With r2SCAN, we obtain for Si (Fd-3m) with Be on 0.781% of the Si sites (3.9×10²⁰ cm⁻³) (periodic array of neutral dopants, at the undoped r2SCAN lattice, no spin-orbit coupling) (remark: the same calculation in HSE06 missed its lab check) a conductivity effective mass of the undoped host with the same number of holes in the rigid-band model of 0.365 m0 and an unscreened plasmon energy of the undoped host at matched hole density in the rigid-band approximation (RBA) of 1.71 eV.

Calculations on the V-C pair (V on Cu's site and interstitial C) in Cu (Fm-3m) (108-site supercell) with r2SCAN (remark: not checked against measurements) yield a binding energy (most stable structure identified, positive for attraction and negative for repulsion) of 0.994 eV.

Calculations on the 20 O atoms (those within 4 Å of the defect) at an O vacancy with one H 3.4 Å away (charge +1; as H on metal; the missing O was bonded to 1 In and 3 Ga; the metals nearest to the vacant site are Ga at 1.8 Å, Ga at 2.0 Å, Ga at 2.2 Å, In at 2.7 Å and Ga at 3.3 Å) in amorphous In-Ga mixed oxide with a molar In-to-Ga ratio of 1:2 with r2SCAN (remark: not checked against measurements; a learned potential made the glass; without the cell's charged background, about 0.2 eV higher per unit of positive charge) yield an average initial-state O 1s core-level binding energy shift relative to the same atoms in the defect-free structure of 0.06 eV.

With r2SCAN, we obtain for an In atom (bonded to 6 O; 3.44 Å from the defect) at an O vacancy holding one H (charge -1; as H on metal; the missing O was bonded to 3 Ga; nearest metals Ga at 1.7 Å, Ga at 1.7 Å, Ga at 1.7 Å, Ga at 3.5 Å and Ga at 3.7 Å) in amorphous InGaZnO_x (In/Ga/Zn molar ratio 1/4/1) (remark: such values missed their lab check, which had only other elements; a learned potential made the glass; metals trap two of the electrons, and in HSE06 such forms are almost never as stable as charge +1) a ¹¹⁵In quadrupolar coupling constant C_Q of 199 MHz and a quadrupolar asymmetry of 0.62.

With r2SCAN, we obtain for a Zn atom (with a share of the trapped electrons; neighbours O at 1.96 and 2.01 Å; nearest metal Zn at 2.45 Å; 1.54 Å from the defect) at an O vacancy with one H 3.9 Å away (charge -1; as H on metal; the missing O was bonded to 1 Ga and 3 Zn; the metals nearest to the vacant site are Zn at 1.5 Å, Zn at 1.6 Å, Zn at 1.8 Å, Zn at 2.0 Å and Zn at 3.3 Å) in amorphous Ga-Zn mixed oxide with a molar Ga-to-Zn ratio of 1:2 (remark: not checked against measurements; a learned potential made the glass; metals trap two of the electrons, and in HSE06 such forms are almost never as stable as charge +1; without the cell's charged background, about 0.2 eV higher per unit of positive charge; with the core hole its sign may differ) a Zn 1s binding energy shift in the initial-state approximation, relative to the Zn mean in the pristine film of 1.30 eV and an initial-state ΔBE(Zn 1s) vs. the same atom without the defect of 1.04 eV.

With r²SCAN ΔSCF on r²SCAN+rVV10 geometries, we obtain for a C atom (in C11H20O2; bonded to 4 C; C-C 1.52 to 1.54 Å) of reacted 2,2,6,6-tetramethyl-3,5-heptanedione (enol) (inserted into a surface Si-N bond) on amorphous Si3N4 with 4.3 NH2 and 4.3 NH per nm² (coverage 0.43 per nm²) (remark: not checked against measurements; one small patch, and a learned potential made the glass; the surface is metastable, as it has a lower form; other products may be lower) a core-level C 1s binding-energy shift (relative to C bonded to 4 C in gaseous Hthd, 1.51, 1.53, 1.54 and 1.54 Å from its heavy neighbours) of -1.28 eV, an initial-state part of the C 1s shift (relative to C bonded to 4 C in gaseous Hthd, 1.51, 1.53, 1.54 and 1.54 Å from its heavy neighbours) of -0.52 eV and a final-state (screening) part of the C 1s shift (relative to C bonded to 4 C in gaseous Hthd, 1.51, 1.53, 1.54 and 1.54 Å from its heavy neighbours) of -0.76 eV.

With r²SCAN ΔSCF on r²SCAN+rVV10 geometries, we obtain for an O atom (in C3H9O5Si; bonded to 2 O) of the adsorbed product of the step O-SiMe(OMe)2* + O3 → O-Si(OMe)2(OOOMe)* (earlier: SiMe(OMe)3 binds at O-H and loses OMe as MeOH) on α-cristobalite SiO2(101) with 4.9 Q³ silanols/nm² (surface coverage 0.61 nm⁻²) (remark: not checked against measurements; the product may have lower forms) an initial-state part of the O 1s shift (relative to O bonded to 2 O in gaseous O3) of -4.34 eV.

With r2SCAN, we obtain for an O atom (bonded to 3 In and 1 Zn; to 3 In without the defect; 2.93 Å from the defect) at interstitial H (charge -1; as a hydroxyl; nearest metals In at 2.6 Å, In at 2.6 Å, In at 2.7 Å, Zn at 2.9 Å and In at 2.9 Å) in amorphous In-Zn mixed oxide with a molar In-to-Zn ratio of 5:1 (remark: such values missed their lab check; a learned potential made the glass; it may ionize in a larger cell; metals trap two of the electrons, and in HSE06 such forms are almost never as stable as charge +1; includes a lasting rearrangement of the glass) a ¹⁷O C_Q of -1.99 MHz and a quadrupolar asymmetry of 0.49.

Calculations on La/P co-substituted HfO2 (monoclinic, P21/c) with cation fractions of 6.25% and 6.25%, respectively (fully relaxed, single Hf28La2P2O64 SQS) with r²SCAN+rVV10 yield a β angle of 99.2 degrees and a cell volume per cation of 35.28 Å³.

With r2SCAN, we obtain for an O atom (bonded to 4 Zn; 2.82 Å from the defect) at an O vacancy holding one H (charge +1; as H on metal; the missing O was bonded to 1 Ga and 2 Zn; nearest metals Ga at 1.7 Å, Zn at 1.9 Å, Zn at 2.1 Å, Ga at 3.2 Å and Zn at 3.2 Å) in amorphous Ga-Zn mixed oxide with a molar Ga-to-Zn ratio of 1:5 (remark: such values missed their lab check; a learned potential made the glass) a ¹⁷O C_Q of 3.43 MHz and a quadrupolar asymmetry of 0.61.

Calculations on Al–acac cleavage in Al(N(CH3)2)2(acac)* yielding Al(N(CH3)2)2* + acac* on the Al/Ru-terminated RuAl(110) slab (acac: acetylacetonate) with RPBE//rev-vdW-DF2 yield an apparent activation barrier, referenced to the gas-phase reactant of 0.64 eV.

Calculations on the reaction Hf(CH3O)(MeCp)2(CH2)* → Hf(CH3O)(MeCp)2* + CH2* on Hf/N-terminated HfN(100) with RPBE//rev-vdW-DF2 (remark: only an estimate, as no saddle converged) yield an E_a from the adsorbed reactant of 1.33 eV.

Calculations on a substitutional potassium impurity at the gallium site (K_Ga) in β-Ga2O3 (C2/m, monoclinic) (on Ga bonded to 4 O at 1.84 Å on average, magnetization 4 μB per cell at charge +2 and 3 μB per cell at charge +1, not the lowest-energy form at charge +1) with DD-r²SCAN (remark: the same atoms are lower as another defect; the spin is unsure; such barriers missed their lab check, and real ones can be far lower) yield a Marcus barrier for electron capture in charge state +2 of 1.92 eV.

Calculations on the removal of one surface atom as WO2Cl2(g) on HCl/m-WO3(001) at a coverage of 1.8 HCl per nm², starting from the clean surface (surface unit cell of 1.08 nm²) with rev-vdW-DF2//r²SCAN+rVV10 (remark: not checked against measurements; an upper bound) yield a removal energy at the easiest site found, with any ligands taken from the surface of 3.80 eV.

With a mean-field microkinetic model on rev-vdW-DF2 (worse than guessing on published processes), we obtain for the Mo((CH3)3CN)2Cl2/purge/SiH4/purge sequence for thermal ALD of Mo on Mo(110) (doses: 10 Pa for 2 s then 100 Pa for 10 s, with 5 s purges) (remark: this model missed its lab check; the model has no sink for the precursor's carbon, so any that stays limits growth; no growth of Mo, with solid Si favoured; that may be false, as this functional puts deposition too far uphill) a net Mo loading per cycle at T = 100 °C of 0.00 atoms/nm², a net Mo loading per cycle at T = 200 °C of 0.00 atoms/nm², a net Mo loading per cycle at T = 300 °C of 0.00 atoms/nm² and a net Mo loading per cycle at T = 400 °C of 0.00 atoms/nm².

Calculations on an O atom (of a hydroxyl; neighbours Zn at 1.96 Å (which has 4 O), Zn at 2.04 Å (4 O), Zn at 2.12 Å (4 O); H at 0.979 Å; 0.98 Å from the defect) at interstitial H (charge +1; as a hydroxyl; nearest metals Zn at 2.4 Å, Zn at 2.4 Å, Zn at 2.6 Å, Ga at 2.7 Å and Zn at 2.7 Å) in amorphous Ga-Zn mixed oxide with a molar Ga-to-Zn ratio of 1:1 (1 eV broadening applied, energy calibrant: measured ZnO peak) with LAK with a full core hole on r²SCAN geometries (remark: such values missed their lab check; a learned potential made the glass; includes a lasting rearrangement of the glass) yield an E_onset (O K-edge, σ = 0.25 Mb) of 534.02 eV, a center of mass of the O K-edge XAS spectrum between 528 and 548 eV of 539.35 eV, a X-ray absorption peak energy E_p (O K edge, 1st of 3 peaks) of 536.5 eV, an E_peak (O K-edge XAS, 2nd of 3 peaks) of 538.2 eV and an energy of the 3rd of 3 absorption maxima at the oxygen K edge of 543.3 eV.

Calculations on a vertically stacked bilayer of HfSSe over ZrS2 (HfSSe ordered S-Hf-Se from below) at the midway point between AbC AbC and AbC BcA stacking (stacking listed bottom to top, anions in uppercase, layers strained to a common in-plane lattice constant) with HSE06-D3(BJ) on r²SCAN+rVV10 geometries (remark: not checked against measurements; sensitive to the layer spacing, which this method didn't relax) yield an E_rel (reference: AbC AbC stacking) of 34.79 meV per unit cell.

With ωB97M-V//r²SCAN+rVV10, we obtain for the reaction O-H* + Ti(NMe2)4 → O-Ti(NMe2)3* + HNMe2 (first ligand exchange) on GaN(0001), with OH on three in four of the top Ga atoms and H2O on the rest (1.05 nm² cell) (remark: r2SCAN+rVV10 missed its lab check on barriers; a higher saddle may lie on the way; other bonds change too; the polar slab has an unscreened field; the saddle covers only a later part of the step; the saddle covers only part of the step; the saddle may be that of another motion) a reverse reaction barrier relative to the adsorbed product state of 0.41 eV.

With TASK on r²SCAN geometries, we obtain for cubic SrTiO3 (Pm-3m) with Y on 12.5% of the Sr sites (2.1×10²¹ cm⁻³) (periodic array of neutral dopants, at the undoped r2SCAN lattice, no spin-orbit coupling) (remark: not checked against measurements; forms that distort the whole host were lower) an impurity scattering potential for electrons (rms matrix element times cell volume) at q = 0.80 Å⁻¹ and 0.09 eV from the conduction band edge of 5 eV Å³.

With ωB97M-V//ωB97X-D3(BJ), we obtain for the vapor-phase protonolysis of Hf(N(CH3)2)4 with N2H4, yielding Hf(N(CH3)2)3(NH2NH) + HN(CH3)2 a κ_Eckart (highest TS, 100 °C) of 1, a κ_Eckart (highest TS, 200 °C) of 1, a κ_Eckart (highest TS, 300 °C) of 1 and a κ_Eckart (highest TS, 400 °C) of 1.

With r²SCAN+rVV10, we obtain for wurtzite ZnO with 8.33% Cd on the cation sublattice ((0001) film, equibiaxial strain -1%, one SQS realization, cell contents Zn44Cd4O48) (remark: not checked against measurements) a piezoelectrically stiffened longitudinal sound velocity along the c axis of 6.45 km s⁻¹.

With PBE0-D3(BJ)//ωB97X-D3(BJ), we obtain for the gas-phase abstraction MoHCp(CO)3 + Cl → MoCp(CO)3 + HCl (remark: the same calculation in ωB97M-V missed its lab check on transition metals' reaction enthalpies) a ΔH_rxn at 298 K of -144.7 kJ mol⁻¹.

Calculations on dissociation of adsorbed Si2H6 into 2 SiH3* on Si-terminated NiSi2(111) precovered with 5.2 CH2CHCH2 nm⁻² (1.15 nm² surface supercell) with harmonic transition-state theory on rev-vdW-DF2 (remark: this method missed its lab check on clean surfaces' barriers; the layer has a lower arrangement that the search missed; the surface itself rearranges; counts from the reactant's rearranged layer; the search may have missed a lower arrangement of the layer; no saddle, and the path may rise further) yield a log10 of the unblocked reaction probability per gas-surface encounter at 300 °C (no blocking by the layer) of -22.4.

Calculations on the etch step (*Si)(*SiH)Si(OH)2 + OH(g) → (*SiH)Si(OH)3 + *Si• (OH• breaking the Si-Si back bond; once the site has reacted with 1 H2O) on Si(110) terminated with one H per outermost Si atom (surface unit cell of 1.25 nm²) with r²SCAN+rVV10 (remark: not checked against measurements) yield a reaction energy with the separated reactants as the zero of energy of -3.53 eV.